Simulation summary

Compound & Space group & Case & Method & Remark & Formation energy E_f [eV] \\
\hline
GeSi₂ & P3m1, No. 156 & neutral Ge vacancy (next to 4 Ge), 36-atom supercell, Ge-rich conditions & DFT-LDA & - & 2.2 \\
CoNiB & Fmmm, No. 69 & neutral B vacancy, -2.4% equibiaxial strain parallel to (100) ({001} of the underlying tetragonal lattice), 24-atom simulation cell, pure elements as reservoirs & MS2 & doubtful: it includes the strain energy of another functional's geometry & 0.9 \\